Calculated properties

| Formula | Symmetry | Method | DOS within ~0.2 eV of EF [states/eV per atom] |
|---|---|---|---|
| trigonal Re2Se3Te | P3m1, #156 | optB88-vdW | 1.055 |
| CuAl2-type Ta2Ni | I4/mcm | LAK | 0.775 |